Simulation summary

We ran r²SCAN+rVV10 on Ba2GaSbS5 (Pnma) and found that its stiffness matrix element C44 is 30.3 GPa, its stiffness matrix element C55 is 16.9 GPa and its stiffness matrix element C66 is 14.8 GPa.

We ran r²SCAN on Sc3IrC4 (Immm) and found that its stiffness matrix element C44 is 147 GPa, its stiffness matrix element C55 is 119 GPa and its stiffness matrix element C66 is 128 GPa.

We ran r²SCAN+rVV10 on HfSnSe3 (Pnma) and found that its stiffness matrix element C11 is 36.4 GPa, its stiffness matrix element C12 is 20.1 GPa, its stiffness matrix element C13 is 19.2 GPa, its stiffness matrix element C22 is 97.9 GPa, its stiffness matrix element C23 is 13.6 GPa and its stiffness matrix element C33 is 36.5 GPa.

We ran r²SCAN on NbRhPt (Cmcm) and found that its stiffness matrix element C11 is 355 GPa, its stiffness matrix element C12 is 216 GPa, its stiffness matrix element C13 is 228 GPa, its stiffness matrix element C22 is 308 GPa, its stiffness matrix element C23 is 178 GPa and its stiffness matrix element C33 is 330 GPa.

We ran r²SCAN on GdCoSi2 (Cmcm) and found that its stiffness matrix element C44 is 82.1 GPa, its stiffness matrix element C55 is 52.6 GPa and its stiffness matrix element C66 is 74.8 GPa.

When Rh3InAl2 (P4/mmm) is calculated with r²SCAN, the stiffness matrix element C11 is 344 GPa, the stiffness matrix element C12 is 102 GPa, the stiffness matrix element C13 is 148 GPa, the stiffness matrix element C33 is 273 GPa, the stiffness matrix element C44 is 101 GPa and the stiffness matrix element C66 is 92.4 GPa.

We ran r²SCAN+rVV10 on RbLiSe (P4/nmm) and found that its stiffness matrix element C11 is 48.9 GPa, its stiffness matrix element C12 is 12.2 GPa, its stiffness matrix element C13 is 16.9 GPa, its stiffness matrix element C33 is 40.6 GPa, its stiffness matrix element C44 is 9.9 GPa and its stiffness matrix element C66 is 25.8 GPa.

When Pb3FeF9·H2O (P-1) is calculated with r²SCAN+U, the stiffness matrix element C44 is 22.7 GPa, the stiffness matrix element C55 is 27.6 GPa, the stiffness matrix element C66 is 31.3 GPa, the stiffness matrix element C14 is 4.5 GPa, the stiffness matrix element C15 is 4.3 GPa and the stiffness matrix element C16 is -1.7 GPa.

We ran r²SCAN+rVV10 on C26H20O4 (P-1) and found that its stiffness matrix element C24 is 3.9 GPa, its stiffness matrix element C25 is -2.4 GPa, its stiffness matrix element C26 is -1.3 GPa, its stiffness matrix element C34 is -4.9 GPa, its stiffness matrix element C35 is 1.9 GPa and its stiffness matrix element C36 is -2.9 GPa.

We ran r²SCAN+rVV10 on ordered CdSnSb0.5P1.5 (C2) and found that its stiffness matrix element C11 is 97.6 GPa, its stiffness matrix element C12 is 48.2 GPa, its stiffness matrix element C13 is 35.9 GPa, its stiffness matrix element C22 is 82.2 GPa, its stiffness matrix element C23 is 47.8 GPa and its stiffness matrix element C33 is 97.3 GPa.

When NaH2PO4·H2O (Pna21) is calculated with r²SCAN, the stiffness matrix element C44 is 18.1 GPa, the stiffness matrix element C55 is 15.5 GPa and the stiffness matrix element C66 is 15.3 GPa.

We ran r²SCAN on Sr7W4O19 (C2/m) and found that its stiffness matrix element C46 is 12.4 GPa.

When Cs2Ga2O(BO3)2 (P21/c) is calculated with r²SCAN, the stiffness matrix element C11 is 51.1 GPa, the stiffness matrix element C12 is 28.4 GPa, the stiffness matrix element C13 is 15.8 GPa, the stiffness matrix element C22 is 58.3 GPa, the stiffness matrix element C23 is 32.3 GPa and the stiffness matrix element C33 is 63.3 GPa.

We ran r²SCAN+rVV10 on C24H22N4O6 (P-1) and found that its stiffness matrix element C24 is 17.3 GPa, its stiffness matrix element C25 is 5.3 GPa, its stiffness matrix element C26 is 1.1 GPa, its stiffness matrix element C34 is 19.2 GPa, its stiffness matrix element C35 is 5.2 GPa and its stiffness matrix element C36 is 2.9 GPa.

We ran r²SCAN+rVV10 on AlNSBr3 (P21/c) and found that its stiffness matrix element C44 is 8.6 GPa, its stiffness matrix element C55 is 9.2 GPa, its stiffness matrix element C66 is 7.5 GPa, its stiffness matrix element C15 is -2.6 GPa, its stiffness matrix element C25 is -2.9 GPa and its stiffness matrix element C35 is -1.5 GPa.

We ran r²SCAN+U on NiIn2GeO6 (R3) and found that its stiffness matrix element C15 is 7.4 GPa.

We ran r²SCAN on TiV2Mn (Immm) and found that its stiffness matrix element C11 is 339 GPa, its stiffness matrix element C12 is 142 GPa, its stiffness matrix element C13 is 108 GPa, its stiffness matrix element C22 is 234 GPa, its stiffness matrix element C23 is 173 GPa and its stiffness matrix element C33 is 303 GPa.

When PrPdSi (P21/c) is calculated with r²SCAN, the stiffness matrix element C46 is 2.6 GPa.

When FeO(O2)(SO4) (P-1) is calculated with r²SCAN+rVV10, the stiffness matrix element C45 is -0.4 GPa, the stiffness matrix element C46 is -3.5 GPa and the stiffness matrix element C56 is -0.2 GPa.

When Cs2AgH3 (C2/c) is calculated with r²SCAN, the stiffness matrix element C46 is -0.5 GPa.

We ran r²SCAN+rVV10 on C6H18N2O6S2Zn (C2/c) and found that its stiffness matrix element C11 is 18.2 GPa, its stiffness matrix element C12 is 11.5 GPa, its stiffness matrix element C13 is 14.0 GPa, its stiffness matrix element C22 is 30.0 GPa, its stiffness matrix element C23 is 26.3 GPa and its stiffness matrix element C33 is 70.6 GPa.

We ran r²SCAN+rVV10 on Ba2PdSi (R3m) and found that its stiffness matrix element C11 is 47.5 GPa, its stiffness matrix element C12 is 22.5 GPa, its stiffness matrix element C13 is 3.4 GPa, its stiffness matrix element C33 is 26.3 GPa, its stiffness matrix element C44 is 1.4 GPa and its stiffness matrix element C14 is 0.7 GPa.

We ran r²SCAN on LiBi (P4/mmm) and found that its stiffness matrix element C11 is 82.6 GPa, its stiffness matrix element C12 is 28.4 GPa, its stiffness matrix element C13 is 21.2 GPa, its stiffness matrix element C33 is 47.3 GPa, its stiffness matrix element C44 is 6.2 GPa and its stiffness matrix element C66 is 5.2 GPa.

When NbCoNi4 (F-43m) is calculated with r²SCAN, the stiffness matrix element C11 is 354 GPa, the stiffness matrix element C12 is 158 GPa and the stiffness matrix element C44 is 134 GPa.

When Mg6PtAg2 (P-3m1) is calculated with r²SCAN, the stiffness matrix element C11 is 119 GPa, the stiffness matrix element C12 is 48.1 GPa, the stiffness matrix element C13 is 23.6 GPa, the stiffness matrix element C33 is 120 GPa, the stiffness matrix element C44 is 21.0 GPa and the stiffness matrix element C14 is -14.9 GPa.

When BaCuBS3 (C2/m) is calculated with r²SCAN, the stiffness matrix element C46 is -1.0 GPa.

We ran r²SCAN+rVV10 on HgSnAs2 (I-42d) and found that its stiffness matrix element C11 is 79.4 GPa, its stiffness matrix element C12 is 47.3 GPa, its stiffness matrix element C13 is 48.0 GPa, its stiffness matrix element C33 is 77.5 GPa, its stiffness matrix element C44 is 35.1 GPa and its stiffness matrix element C66 is 34.9 GPa.

When Zr2CoAl3 (R-3m) is calculated with r²SCAN, the stiffness matrix element C11 is 258 GPa, the stiffness matrix element C12 is 60.7 GPa, the stiffness matrix element C13 is 60.4 GPa, the stiffness matrix element C33 is 246 GPa, the stiffness matrix element C44 is 94.4 GPa and the stiffness matrix element C14 is 1.7 GPa.

We ran r²SCAN on Ba3Zn3(TeO6)(PO4)2 (P321) and found that its stiffness matrix element C11 is 117 GPa, its stiffness matrix element C12 is 56.0 GPa, its stiffness matrix element C13 is 75.1 GPa, its stiffness matrix element C33 is 172 GPa, its stiffness matrix element C44 is 46.2 GPa and its stiffness matrix element C14 is 4.1 GPa.

When NdRu2B2 (Fddd) is calculated with r²SCAN, the stiffness matrix element C44 is 44.2 GPa, the stiffness matrix element C55 is 54.8 GPa and the stiffness matrix element C66 is 87.5 GPa.

When Ti2Se9 (P-1) is calculated with r²SCAN+rVV10, the stiffness matrix element C45 is 3.7 GPa, the stiffness matrix element C46 is 3.9 GPa and the stiffness matrix element C56 is 6.2 GPa.

We ran r²SCAN on Ti4Ta2Nb2Mo (P-1) and found that its stiffness matrix element C45 is 2.5 GPa, its stiffness matrix element C46 is 8.8 GPa and its stiffness matrix element C56 is 8.6 GPa.